DFT results

1. amorphous oxide with a metal composition of In:Ga:Zn = 1:4:1, O atom (bonded to 3 Ga and 1 Zn at 1.85 to 2.24 Å), quenched sample no. 6, free of defects: DFT-r2SCAN (remark: such values missed their lab check; a learned potential made the glass) NQCC C_Q for ¹⁷O -4.42 MHz, EFG asymmetry parameter η 0.31
2. a-Ga-Zn-O (cation ratio Ga:Zn = 1:1), O atom (bonded to 1 Ga and 2 Zn; 1.73 Å from the defect) at interstitial H (charge +1; as a hydroxyl; nearest metals Ga at 2.4 Å, Ga at 2.5 Å, Zn at 2.8 Å, Zn at 2.8 Å and Ga at 3.0 Å): LAK on r²SCAN geometries (remark: such values missed their lab check; a learned potential made the glass) NQCC C_Q for ¹⁷O 2.41 MHz